DFT-r2SCAN run on Mo at the (11-22)[1-100] symmetric tilt grain boundary in hcp Ru, 1.06 solute atoms per nm² (remark: this method missed its lab check) finished: segregation energy from its most stable site in bulk Ru (negative if bound) (most stable site) = -0.15 eV